DFT results

## hexagonal intermetallic Hf5Ti (P-62m)
r²SCAN results
shear modulus of elasticity: 58.0 GPa
Young's modulus of elasticity: 148 GPa
lateral contraction ratio ν: 0.28
ρ: 12.1 g/cm³
incompressibility K: 110 GPa
universal anisotropic index: 0.01

## tetragonal K3Zn2Cl2F5 (I4/mmm)
r²SCAN shifted to the HSE06 gap results
static index of refraction (electronic only): 1.57
ion-clamped dielectric constant: 2.46
n at 589 nm: 1.58
optical birefringence (λ → ∞): 0.035
birefringence at 589 nm: 0.038
Abbe no.: 64

## SrPd4Zn2Al (R-3m)
r²SCAN results
density of electronic states at εF: 0.48 per eV per atom

## orthorhombic BaIr5Si3 (barium iridium silicide) (Cmcm)
r²SCAN results
number of electrons in occupied 5p states per Ba atom: 6.0
occupied Ba 5p band center relative to the Fermi level: -12.77 eV
number of electrons in occupied 5d states per Ir atom: 8.1
occupied Ir 5d band center relative to the Fermi level: -3.15 eV
number of electrons in occupied 3p states per Si atom: 2.9
occupied Si 3p band center relative to the Fermi level: -4.32 eV

## monoclinic CdBiSb (cadmium bismuth antimonide) (C2)
r²SCAN+rVV10 results
elastic constant C46: 2.7 GPa

## monoclinic Rb2ZnU2S6 (rubidium zinc uranium sulfide) (C2/m)
r²SCAN+rVV10 results
electronic density of states N(EF) with SO coupling: 0.19 per eV per atom

## LaCF (C2/m)
HSE results
calculated bandgap energy: 0.00 eV

## orthorhombic NbMo3B4 (niobium molybdenum boride) (Amm2)
r²SCAN results
lightness (L*): 78
a* (CIELAB colour): 0.00
color parameter b*: 4
C* value in CIELAB color space: 4

## lacunar spinel GaV4Se8 (F-43m)
r²SCAN + SOC results
m_orb(V) for M ∥ a: -0.009 Bohr magnetons

## Sr8Pd2Pt (C2/m)
r²SCAN results
shortest Sr–Pt distance: 2.95 Å
shortest Sr–Pd distance: 3.08 Å

## rhombohedral intermetallic Ca2LaAg9 (R-3m)
r²SCAN results
volume-normalized absorption cross section of a small nanosphere in water (400–700 nm): 45 μm²/μm³
volume-normalized absorption cross section of a small nanosphere in water (700–1350 nm): 3.3 μm²/μm³

## orthorhombic K4IBr3 (Cmmm)
r²SCAN+rVV10 shifted to the HSE06 gap results
direct-transition absorption onset at α = 1 × 10⁴ cm⁻¹: 5.27 eV
calculated optical absorption onset relative to Eg: 0.17 eV
direct-transition absorption onset at α = 10 × 10⁴ cm⁻¹: 6.25 eV
α_direct at λ = 589 nm: 0.00 per μm
theoretical maximum power conversion efficiency of a 0.5 μm thick solar cell from direct absorption: 0.0 %

## monoclinic Ag3AlF6 (silver aluminum fluoride) (P2_1/c)
r²SCAN results
B/G ratio: 8.18
compressional wave velocity: 3.68 km/s
S-wave velocity VS: 1.19 km/s
Debye sound velocity vD: 1.36 km/s
Debye temperature (ΘD): 171 K
amorphous limit of the lattice thermal conductivity: 0.60 W m⁻¹ K⁻¹

## monoclinic IrAuSb4 (iridium gold antimonide) (P2_1/c)
r²SCAN results
shortest Ir–Sb distance: 2.62 Å
shortest Au–Sb distance: 2.75 Å

## monoclinic BaAgSnTe3 (barium silver tin telluride) (P2_1/m), 119Sn Mössbauer parameters
r²SCAN+rVV10 results
Sn Mössbauer shift δ (w.r.t. CaSnO3 or SnO2): 2.88 mm/s
Mössbauer quadrupole splitting of tin: 0.51 mm/s
Sn-site Vzz: -6.17 ×10²¹ V/m²
Sn-site field-gradient asymmetry parameter: 0.16

## rhombohedral intermetallic LiMg4PdAu2 (R-3m)
r²SCAN results
hyperbolic window width: 0.00 eV
interband ε2 averaged over 800–2500 nm: 47